DFT results

Formula	Case	Functional	Remark	Fermi-referenced Cr 2p3/2 XPS binding energy calibrated to a single measured peak [eV]
clean (010) face of orthorhombic NiSi (Pnma, shortest axis b)	Cr atom (in C5CrO5; bonded to 5 C, and to Si and Ni of the surface) of reacted Cr(CO)6 (split into C5CrO5 (on Ni and Si) and CO (on Ni)), coverage = 0.89/nm2	r2SCAN ΔSCF on r2SCAN+rVV10 geometries	its lab check passed, but had no case like this; the thin slab distorts; the surface is metastable, as it has a lower form; its calibration, in a metal, may not carry over; other products may be lower; less sure for a transition metal in a compound	574.60